monoclinic SrCu2Bi2 [P21/m] was studied in r²SCAN+rVV10, where its Im ε_inter at ħω = 3 eV equals 16 and its Im ε_inter at ħω = 5 eV equals 7.2.

Within DFT-r2SCAN, NaCa2TcH6 [Fm-3m] is found to have a ΔEf of -0.5 eV/atom.